Q: What does RPBE//r2SCAN+rVV10 give for the etch step *Ga + *SbH2 + HBr(g) → *Ga-Br + SbH3(g) (HBr turning SbH2 into SbH3; once the site has reacted with 2 HBr) on unpassivated GaSb(110) surface (1.58 nm² cell) (remark: not checked against measurements; a higher saddle may lie on the way; the barrier may be largely the molecule's release from another site; the saddle covers only a later part of the step)?
A: The E$_{act}$ (adsorbed reactants → TS) is 0.65 eV and the ΔE‡ measured from the separated reactants is 0.62 eV.

Q: What does GGA-PBEsol give for one adsorbed C atom on an Rh(110) substrate?
A: The closest Rh separation at the energetically most favourable adsorption site is 1.92 Å, the height h at the preferred adsorption site, above the top atom of the clean surface is 0.19 Å, the Bader charge in the ground-state adsorption site is -0.43 e and the magnitude of the Hirshfeld atomic spin population N↑ − N↓ of the adatom at the minimum-energy site is 0.00 μB.

Q: What does G0W0@r2SCAN + r2SCAN relaxation energies give for selenium replacing oxygen in ordered Hf$_{0.5}$Zr$_{0.5}$O$_2$ (Cmmm) (on the 4j site with 2 Hf + 1 Zr neighbours at a mean 2.10 Å) (remark: an unsure finite-size correction; the host's gap may be too narrow; not converged with the cell's size; not checked against measurements)?
A: The (+6/+4) CTL above the VBM is 1.54 eV.

Q: What does PBEsol ΔSCF on r2SCAN+rVV10 geometries give for an O atom (in C5HF6O2; bonded to C, and to 2 Y of the surface) of reacted hexafluoroacetylacetone (enol) (split into C5HF6O2 (on Y) and H (on O)) on Y$_2$O$_3$(111) (bixbyite, clean surface) (coverage 0.52 per nm²) (remark: not checked against measurements; other products may be lower; less sure, as electrons probably drifted into a level that the hole pulls down)?
A: The O 1s chemical shift relative to O bonded to C in gas-phase Hhfac is -1.56 eV.

Task: estimate the PBEsol on HSE06 geometries result for the nitrogen-nitrogen pair (N$_\text{B}$–N$_\text{B}$) in hexagonal boron nitride (at the measured lattice, charge -1, spin 1/2, about C1 symmetry, nucleus: B with 3 N at 1.46 to 1.49 Å, 2.5 Å from the atom with the most spin) (remark: a lower, rearranged state exists).
Answer: isotropic ¹¹B hyperfine coupling constant 10.8 MHz, b(¹¹B) (A∥ = a + 2b) 1.59 MHz, ¹¹B quadrupolar coupling constant C$_Q$ 2.55 MHz and Voronoi spin population of the atom 0.019 electrons

Task: estimate the HSE result for an O atom (bonded to 3 Al at 1.76 to 1.84 Å; 2.4 Å from the defect's centre; 1.0 Å into the amorphous Al2O3 from the interface) at an O vacancy (charge 0; 1.9 Å into the amorphous Al2O3 from the interface) in a stack of amorphous Al2O3 on β-Ga2O3(-201) (remark: one small model of the interface; the glass has partly ordered).
Answer: IAO-derived net atomic charge q(O) in the ground state -0.91 e

Q: What does r2SCAN+rVV10//rev-vdW-DF2 give for an adlayer of iPr-amd on Al-terminated NiAl(100) (1.49 nm² cell, iPr-amd: N,N'-diisopropylacetamidinate) (remark: not checked against measurements)?
A: The mean formation energy per adsorbate at 0.7 per nm², referenced to CH$_4$(g), NH$_3$(g) and H$_2$(g) is 4.70 eV, the mean formation energy per adsorbate at 1.3 per nm², referenced to CH$_4$(g), NH$_3$(g) and H$_2$(g) is 4.72 eV and the mean formation energy per adsorbate at 2.0 per nm², referenced to CH$_4$(g), NH$_3$(g) and H$_2$(g) is 5.05 eV.

Task: estimate the B2GP-PLYP-D3(BJ)//ωB97X-D3(BJ) result for the gas-phase dissociative electron attachment e⁻ + HfCl3(hmds) → HfCl2(hmds) + Cl⁻ (hmds: bis(trimethylsilyl)amido) (remark: not checked against measurements).
Answer: thermodynamic threshold energy at 0 K 1.80 eV

Q: What does r²SCAN give for an In atom (bonded to 6 O; 2.94 Å from the defect) at interstitial H (charge -1; as a hydroxyl; nearest metals In at 2.5 Å, In at 2.6 Å, In at 2.8 Å, In at 2.9 Å and In at 3.3 Å) in non-crystalline In$_2$O$_3$ (remark: such values missed their lab check, which had only other elements; a learned potential made the glass; it may ionize in a larger cell; metals trap two of the electrons, and in HSE06 such forms are almost never as stable as charge +1; the sign means little, as η is near 1)?
A: The ¹¹⁵In C_Q is 189 MHz and the EFG asymmetry parameter η is 0.99.

Task: estimate the PBEsol ΔSCF on r2SCAN+rVV10 geometries result for an O atom (bonded to C, and to 2 Co of the surface) of intact adsorbed tBuCOOH on clean Co(0001) surface (coverage 1.19 per nm²) (remark: not checked against measurements).
Answer: core-level O 1s binding-energy shift (relative to O bonded to C in gaseous tBuCOOH, after adding the adsorbate-free surface's work function) -0.09 eV

Task: estimate the r²SCAN result for interstitial Ni at the core of the 30° Shockley partial dislocation with P core atoms in indium monophosphide (InP) (F$\bar{4}$3m) (Burgers vector 1/6⟨112⟩, line along ⟨110⟩, glide plane (111), core structure: glide set, with its core atoms paired along the line, one defect per 16.7 Å of line) (remark: this method missed its lab check in Si; includes the potential of a charged line, which depends on the cell).
Answer: binding energy to the dislocation (positive = attractive) at a Fermi level 0.49 eV above the VBM 0.82 eV and binding energy to the dislocation (positive = attractive) at a Fermi level 0.99 eV above the VBM 1.11 eV

Task: estimate the transition-state theory on RPBE//r2SCAN+rVV10 result for the ligand transfer F* + HI → I* + HF, which hands I to a top Al atom (originally bonded to 2 O and 2 F) on fluorinated α-phase Al$_2$O$_3$(0001) with 10.2 F per square nanometre (1.37 nm² cell) (remark: r2SCAN+rVV10 missed its lab check on barriers; a lower path may exist; the starting site has a lower form).
Answer: log10 of the reaction rate per free site (s⁻¹) from the gas at 1 Torr and 150 °C -6.1, log10 of the reaction rate per free site (s⁻¹) from the gas at 1 Torr and 250 °C -4.5 and log10 of the reaction rate per free site (s⁻¹) from the gas at 1 Torr and 350 °C -3.3

Task: estimate the HSE result for an As vacancy near the interface of Al2O3 on As-terminated In0.5Ga0.5As(001) (1.1 Å into the In0.5Ga0.5As from interface 1, the upper As-terminated (001) face of In0.5Ga0.5As against Al2O3, at a site bonded to 1 Al + 1 Ga + 1 In) (remark: one site in one model; one charge is only metastable; not converged with the cell's size; this method missed its lab check).
Answer: position of the vertical +2 → +3 level above the top of the valence band of In$_{0.5}$Ga$_{0.5}$As -0.03 eV, reorganization energy in the final charge state, q = +2 → +3 0.57 eV and ΔQ between the relaxed geometries of charge states +3 and +2 8.0 amu^½ Å

Q: What does r²SCAN give for molybdenum replacing gallium in monoclinic gallium sesquioxide (on the Ga site with 6 O neighbours at a mean 2.00 Å, net spin 2 μB at charge +1 and 3 μB at charge 0) (remark: the host also self-traps holes; such energies were too low in their lab check)?
A: The E$_{em}$^vert (h⁺ capture, initial q = 0) is 1.47 eV.

Q: What does r²SCAN give for a Zn atom (bonded to 4 O; 3.35 Å from the defect) at interstitial H (charge +1; as a hydroxyl; nearest metals Ga at 2.5 Å, In at 2.6 Å, Zn at 2.7 Å, In at 2.8 Å and Ga at 2.8 Å) in a-In–Ga–Zn–O with cation ratio In:Ga:Zn = 2:3:1 (remark: such values missed their lab check; a learned potential made the glass; the sign means little, as η is near 1)?
A: The ⁶⁷Zn quadrupole coupling constant (C_Q) is -11.4 MHz and the EFG asymmetry parameter η is 0.97.

Q: What does LAK ΔSCF on r2SCAN geometries give for the nearest metal to an H on metal at an O vacancy holding two H (charge +2) in amorphous indium gallium oxide with an atomic In:Ga ratio of 1:5 (remark: not checked against measurements; a learned potential made the glass; some sites include a lasting rearrangement of the glass)?
A: The Ga 2p ΔBE spread (1σ over the 9 selected sites that are Ga) is 0.24 eV.